DFT results

PBEsol predicts that LaInAlSn (Pmmm) (remark: doubtful) has a density of states within about 0.2 eV of the Fermi energy of 0.601 states/eV per atom and a mean Fermi speed of 5.511 10⁵ m/s. PBEsol predicts that LuPdSn (P-62m) has a density of states within about 0.2 eV of the Fermi energy of 0.350 states/eV per atom.